Computed values

According to SOGGA, the neutral Ni vacancy (VNi) in Zr2Pt3NiSi4 (P-4m2, no. 115) (40-atom cell, from the pure elements) (remark: doubtful: it includes the strain energy of another functional's geometry) has a defect formation energy of 1.92 eV.

At the TM level, a neutral S-on-Se antisite defect (SSe) (site 5 of 5) in Be2Zn4SSe5 (P3m1, no. 156) (48-atom cell, from the pure elements) (remark: doubtful: it includes the strain energy of another functional's geometry) shows a defect formation energy of -0.17 eV.